Ca4PtBi (#15) by DFT (r2SCAN) → mean Bader effective charge QB of Ca 1.24 e, mean Bader effective charge QB of Pt -2.69 e, mean Bader effective charge QB of Bi -2.28 e
InNpI6 (#5) by r2SCAN+rVV10 → mean Bader effective charge QB of In 1.22 e, mean Bader effective charge QB of Np 1.82 e, mean Bader effective charge QB of I -0.51 e
CaCdCl4 (P2/m) by r2SCAN+rVV10 → mean Bader effective charge QB of Ca 1.59 e, mean Bader effective charge QB of Cd 1.22 e, mean Bader effective charge QB of Cl -0.70 e
Sc4MoRu5 (#123) by DFT (r2SCAN) → mean Bader effective charge QB of Sc 1.48 e, mean Bader effective charge QB of Mo 0.72 e, mean Bader effective charge QB of Ru -1.33 e
Bi2Cu2HfO4S2 (I4/mmm) by DFT (r2SCAN) → mean Bader effective charge QB of Bi 1.83 e, mean Bader effective charge QB of Cu 0.46 e, mean Bader effective charge QB of Hf 2.77 e, mean Bader effective charge QB of O -1.32 e, mean Bader effective charge QB of S -1.04 e
Sr3Ag2Ga9 (#71) by DFT (r2SCAN) → mean Bader effective charge QB of Sr 1.33 e, mean Bader effective charge QB of Ag -0.40 e, mean Bader effective charge QB of Ga -0.35 e
Co2Ir3Pt2 (#65) by DFT (r2SCAN) → mean Bader effective charge QB of Co 0.55 e, mean Bader effective charge QB of Ir -0.16 e, mean Bader effective charge QB of Pt -0.30 e
CaPd4Bi2 (#136) by DFT (r2SCAN) → mean Bader effective charge QB of Ca 1.41 e, mean Bader effective charge QB of Pd -0.34 e, mean Bader effective charge QB of Bi -0.02 e
Sc4Rh2PdZn (#166) by DFT (r2SCAN) → mean Bader effective charge QB of Sc 1.56 e, mean Bader effective charge QB of Rh -1.90 e, mean Bader effective charge QB of Pd -1.52 e, mean Bader effective charge QB of Zn -0.90 e
Mg4Rh2AlSi (#187) by DFT (r2SCAN) → mean Bader effective charge QB of Mg 1.51 e, mean Bader effective charge QB of Rh -3.51 e, mean Bader effective charge QB of Al 1.32 e, mean Bader effective charge QB of Si -0.36 e
YbAu4 (I4/m) by DFT (r2SCAN) → mean Bader effective charge QB of Yb 1.57 e, mean Bader effective charge QB of Au -0.39 e
Sc2Zr4Al3N3 (#15) by DFT (r2SCAN) → mean Bader effective charge QB of Sc 1.55 e, mean Bader effective charge QB of Zr 1.48 e, mean Bader effective charge QB of Al -1.04 e, mean Bader effective charge QB of N -1.97 e
In2ZrBr2Cl4 (C2/m) by r2SCAN+rVV10 → mean Bader effective charge QB of In 0.83 e, mean Bader effective charge QB of Zr 2.38 e, mean Bader effective charge QB of Br -0.63 e, mean Bader effective charge QB of Cl -0.69 e
Ca2Sn2Bi (#127) by r2SCAN+rVV10 → mean Bader effective charge QB of Ca 1.38 e, mean Bader effective charge QB of Sn -1.11 e, mean Bader effective charge QB of Bi -0.53 e
NiPt2In4 (#166) by DFT (r2SCAN) → mean Bader effective charge QB of Ni -0.24 e, mean Bader effective charge QB of Pt -1.18 e, mean Bader effective charge QB of In 0.65 e
Y2Ru2Ga2C (#12) by DFT (r2SCAN) → mean Bader effective charge QB of Y 1.76 e, mean Bader effective charge QB of Ru -0.64 e, mean Bader effective charge QB of Ga -0.50 e, mean Bader effective charge QB of C -1.23 e
C27H41NO8S (P1) by r2SCAN+rVV10 → mean Bader effective charge QB of C 0.26 e, mean Bader effective charge QB of H 0.05 e, mean Bader effective charge QB of O -1.19 e, mean Bader effective charge QB of N -1.39 e, mean Bader effective charge QB of S 1.76 e
Ba5PbP2 (#140) by r2SCAN+rVV10 → mean Bader effective charge QB of Ba 1.17 e, mean Bader effective charge QB of Pb -2.17 e, mean Bader effective charge QB of P -1.85 e
Ca2RhGa12 (#123) by DFT (r2SCAN) → mean Bader effective charge QB of Ca 1.38 e, mean Bader effective charge QB of Rh -1.06 e, mean Bader effective charge QB of Ga -0.14 e
FrLuSe2 (#166) by r2SCAN+rVV10 → mean Bader effective charge QB of Fr 0.78 e, mean Bader effective charge QB of Lu 1.94 e, mean Bader effective charge QB of Se -1.36 e
LaAgIn (Imm2) by DFT (r2SCAN) → mean Bader effective charge QB of La 1.44 e, mean Bader effective charge QB of Ag -0.82 e, mean Bader effective charge QB of In -0.62 e
Li3Pu2ZrS6 (#12) by DFT (r2SCAN) → mean Bader effective charge QB of Li 0.91 e, mean Bader effective charge QB of Pu 1.71 e, mean Bader effective charge QB of Zr 2.08 e, mean Bader effective charge QB of S -1.37 e
Na5YbNbP4 (Cc) by DFT (r2SCAN) → mean Bader effective charge QB of Na 0.82 e, mean Bader effective charge QB of Yb 1.45 e, mean Bader effective charge QB of Nb 1.36 e, mean Bader effective charge QB of P -1.73 e
CoGa2O4 (#74) by r2SCAN+U → mean Bader effective charge QB of Co 1.39 e, mean Bader effective charge QB of Ga 1.97 e, mean Bader effective charge QB of O -1.33 e
Ni3CuC (Pm-3m) by DFT (r2SCAN) → mean Bader effective charge QB of Ni 0.32 e, mean Bader effective charge QB of Cu 0.09 e, mean Bader effective charge QB of C -1.04 e
BiNbF10 (#2) by r2SCAN+rVV10 → mean Bader effective charge QB of Bi 3.02 e, mean Bader effective charge QB of Nb 3.13 e, mean Bader effective charge QB of F -0.62 e
ZrMnFeP2 (#119) by DFT (r2SCAN) → mean Bader effective charge QB of Zr 1.72 e, mean Bader effective charge QB of Mn 0.19 e, mean Bader effective charge QB of Fe -0.04 e, mean Bader effective charge QB of P -0.94 e
RbTmCl4 (#15) by r2SCAN+rVV10 → mean Bader effective charge QB of Rb 0.88 e, mean Bader effective charge QB of Tm 2.13 e, mean Bader effective charge QB of Cl -0.75 e
RbSO2Br (#59) by r2SCAN+rVV10 → mean Bader effective charge QB of Rb 0.89 e, mean Bader effective charge QB of S 2.31 e, mean Bader effective charge QB of Br -0.55 e, mean Bader effective charge QB of O -1.32 e
Ba3Pu2O7 (#12) by r2SCAN+U → mean Bader effective charge QB of Ba 1.56 e, mean Bader effective charge QB of Pu 2.37 e, mean Bader effective charge QB of O -1.35 e
C6H6Br2Cl2CuN4 (#15) by r2SCAN+rVV10 → mean Bader effective charge QB of Cu 0.96 e, mean Bader effective charge QB of C 0.70 e, mean Bader effective charge QB of N -1.30 e, mean Bader effective charge QB of H 0.26 e, mean Bader effective charge QB of Br -0.57 e, mean Bader effective charge QB of Cl -0.15 e
Pu2RuAg (#123) by DFT (r2SCAN) → mean Bader effective charge QB of Pu 0.98 e, mean Bader effective charge QB of Ru -1.27 e, mean Bader effective charge QB of Ag -0.70 e